First-principles data

When Ba3V2O7 (I4/mmm, #139) is calculated with r²SCAN+U, the V/N is 14.0 Å³/atom.
When CoInO2(TeO3) (P21/c, #14) is calculated with r²SCAN+U+rVV10, the heat of formation is -1.36 eV/atom.
We ran DFT (r2SCAN) on TiW4Si3 (I4/mcm, #140) and found that its net magnetic moment μ is 0.00 μB per atom.
We ran DFT (r2SCAN) on Ta3Mo3C (P4/mmm) and found that its heat of formation is -0.20 eV/atom.
We ran DFT (r2SCAN) on NaMo4O6 (P4/mbm) (no spin) and found that its crystal density is 6.43 g/cm³, its atomisation energy per atom is 5.57 eV/atom and its DOS at the Fermi level is 0.307 per eV per atom.
When Mg2FeGaMo2O8 (Pmma) is calculated with r²SCAN+U, the calculated bandgap energy is 1.67 eV.
When Au2Sn3 (P63/mmc, #194) (NM calculation) is calculated with DFT (r2SCAN), the V/N is 26.1 Å³/atom.
When ScWAs3 (Cmc21, #36) is calculated with r²SCAN+rVV10, the V/N is 18.3 Å³/atom.
We ran r²SCAN+rVV10 on Al2ZrS5 (Cmcm, #63) and found that its V/N is 24.3 Å³/atom.
We ran a test of r²SCAN+U's magnetic order (no splitting calculated) on CuHgO2 (P21/c, #14) (remark: not an altermagnet) and found that its HSE06-calculated average altermagnetic (AM) splitting of opposite-spin bands is 0.000 eV.
When Tl2Se2O7 (P1, #1) is calculated with DFT (r2SCAN), the K0 is 18 GPa.
We ran r²SCAN+U+rVV10 on YFeAsO6 (P1, #1) and found that its net magnetic moment μ is 0.00 μB per atom.